DFT results

Compound & Symmetry & Method & Remark & Formation energy per atom [eV per atom] \\
\hline
KSb2 & Fd-3m & r²SCAN & doubtful & -0.29 \\
cubic Al$_{2}$Mo & Fm-3m & PET-OMat-S (machine-learned potential) & - & 0.45 \\
rhombohedral IKSe$_{3}$ & R3m & MACE-MPA-0 (machine-learned potential) & - & -0.31 \\
TaW4 & Fmmm & GGA-PBEsol & doubtful: it includes the strain energy of another functional's geometry & -0.04 \\
orthorhombic O$_{6}$ScSr$_{2}$Ta & Amm2 & SevenNet-l3i5 (machine-learned potential) & - & -3.14 \\
LaPbAlSnO6 & F-43m & GGA-PBE & - & -2.28 \\
rhombohedral AsGaInSb & R3m & MACE-MPA-0 (machine-learned potential) & - & -0.21 \\
Sr2HfTiO6 & P4/mmm & GGA-PBE & - & -3.20 \\
tetragonal Ir$_{2}$RhTa & P4/mmm & BLYP & doubtful: it includes the strain energy of another functional's geometry & -0.58 \\
orthorhombic Mo$_{2}$NbW & Imm2 & GGA-PBEsol & - & -0.09 \\
orthorhombic CoFePd$_{2}$ & Cmmm & PET-OMat-S (machine-learned potential) & - & -0.01 \\
LaSc2BO6 & R32 & GGA-PBE & - & -2.99 \\
trigonal ClNbSb & P3m1 & TPSS & doubtful: it includes the strain energy of another functional's geometry & -0.51 \\
trigonal SeTe$_{3}$Ti$_{2}$ & P3m1 & r2SCAN+rVV10 & - & -0.83 \\
Sr2BiNbO6 & P4/mmm & LDA & doubtful: it includes the strain energy of another functional's geometry & -2.62 \\
TiZr2NbSi4 & Pmmm & PET-OMAD-S (machine-learned potential) & - & -0.56 \\